DFT results

PBEsol run on single Ru adatom on Ru(0001) with a 3:1 Ru:Sb mixed surface layer (remark: not checked against measurements; functionals disagree on its spin; the added element's arrangement is assumed) finished: hopping diffusion barrier in the easiest direction = 0.674 eV, barrier for exchange with a surface atom = 0.862 eV
PBEsol run on single H atom adsorbed on Mo(110) (remark: the same calculation in r2SCAN+rVV10 missed its lab check on barriers) finished: hopping diffusion barrier in the easiest direction = 0.109 eV, hopping diffusion barrier in the second easiest direction = 0.183 eV